First-principles data

## amorphous SiO2 with 4.1 Si-CH3 per nm², etch step (*O)3Si(CH3) + HF(g) → (*O)3SiF + CH4(g) (HF replacing CH3), initial bond lengths at one Si site: Si–O 1.62, 1.64, 1.67 Å, Si–C 1.85 Å, cell area 1.45 nm²
r²SCAN+rVV10 results
remark: one patch of a glass that a learned potential made; one site of one small amorphous model
q_TS(Si) of the reacting atom (Bader): 3.27 e
q_TS(C) of the reacting atom (Bader): -0.67 e
q_TS(F) of the reacting atom (Bader): -0.79 e
q_TS(H) of the reacting atom (Bader): 0.51 e